First-principles data

r²SCAN+rVV10 gives H2O adsorbed on a full inhibitor layer of butanal (bound by butanal → C4H7O* + ½ H2; 5.6 per nm²) on pristine (100) surface of TiN (simulation cell cross-section 1.78 nm²) (remark: includes a rearrangement of the surface) a shortest distance from the molecule's O to the surface's Ti of 2.14 Å, a shortest distance from the molecule's H to the surface's O of 1.61 Å, an elongation of the molecule's most stretched O-H bond on adsorption of 5 % and a net Bader charge of the adsorbed molecule of -0.02 e.